Simulation summary

Formula  Symmetry  System  Method  Remark  Result
TiRu6P4  P-6m2, hexagonal  -  DFT (r2SCAN)  -  density of states within about 0.4 eV of the Fermi level 0.400 states/eV per atom
LiCo6P4  P-6m2, hexagonal  -  DFT-PBEsol  -  density of states within about 0.4 eV of the Fermi level 0.562 states/eV per atom
TaNb2Mo2Rh  I4mm, tetragonal  at 8 GPa  hybrid DFT (HSE06)  -  density of states within about 0.4 eV of the Fermi level 0.458 states/eV per atom
Hf2NbTe6  P-31m, trigonal  -  vdW-DF3-opt2  -  density of states within about 0.4 eV of the Fermi level 0.547 states/eV per atom; energy of mixing from HfTe2 and NbTe2 in the P-3m1 structure 27.07 meV/atom
Mg5NbO6  C2/m  -  r2SCAN+D3(BJ)-ATM  doubtful: a missing or small moment may come from starting with too little spin, or none  density of states within about 0.4 eV of the Fermi level 0.568 states/eV per atom
Co2CrS4  P-42m, tetragonal  -  DFT (LDA)  doubtful: it relaxed to a cell whose proportions differ from the given one's by over 8%  density of states within about 0.4 eV of the Fermi level 0.778 states/eV per atom; largest spin moment on one atom 0.000 μB
Hf2V  P4/nmm, tetragonal  -  LAK  -  density of states within about 0.4 eV of the Fermi level 1.115 states/eV per atom
NbSn2PtTe8  P2/m, monoclinic  -  DFT (r2SCAN)  -  density of states within about 0.4 eV of the Fermi level 0.504 states/eV per atom